Formula & Symmetry & Case & Method & Remark & Result \\
\hline
monoclinic MgPb$_{3}$Sn$_{2}$Te$_{6}$ & C2/m, #12 & - & DFT (r2SCAN) & - & formation energy from the elements -0.49 eV/atom \\
rhombohedral NaBiTe$_{2}$ & R$\bar{3}$m, #166 & - & DFT-PBEsol & - & formation energy from the elements -0.52 eV/atom \\
B19 VPt & Pmma & +1.5% uniaxial strain along [001] & DFT-PBEsol & without LO-TO splitting & highest Γ-point phonon frequency 253 cm-1 \\
MgSc3Co2 & P4/mmm & - & PBEsol+SOC & - & near-Fermi-level density of states (DOS, window half-width ≈ 0.4 eV) 0.682 states/eV per atom; maximum site-projected spin moment 0.631 μB; largest magnitude of the atomic orbital moment μ$_{L}$ 0.035 μB \\